1. reaction TiCl$_2$(NH$_2$)$_2$(g) + e⁻ → TiCl$_2$(NH$_2$)⁺(g) + NH$_2$(g) + 2e⁻: r2SCAN-D4//ωB97X-D3(BJ) (remark: not checked against measurements) E$_{th}$ (thermochemical, 0 K) 11.35 eV
2. SiHBr$_3$ on a tetragonal MoSi$_2$(110) surface terminated by both Mo and Si atoms: r2SCAN+rVV10//rev-vdW-DF2 (remark: the same calculation in rev-vdW-DF2 missed its lab check on binding energies) Gibbs free energy change on adsorption (harmonic) at 200 °C and 10 Pa -1.00 eV, Gibbs free energy change on adsorption (harmonic) at 300 °C and 10 Pa -0.74 eV, Gibbs free energy change on adsorption (harmonic) at 400 °C and 10 Pa -0.48 eV
3. gas-phase dissociation CuCp(thf) → CuCp + THF, thf: tetrahydrofuran: r2SCAN-D4//ωB97X-D3(BJ) (remark: not checked against measurements) bond dissociation energy (BDE) at 0 K 1.31 eV
4. reaction Ir(EtCp)(cod)* → Ir(cyclo[CCH2CH2CHCHCH2CH2CH])(EtCp)* + H* on Ir(111), cod: 1,5-cyclooctadiene: optB88-vdW//rev-vdW-DF2 (remark: the same calculation in rev-vdW-DF2 missed its lab check) energy barrier for the surface reaction from the adsorbed initial state 0.58 eV, transition-state level on the energy profile, with the gas-phase reactant as zero -0.88 eV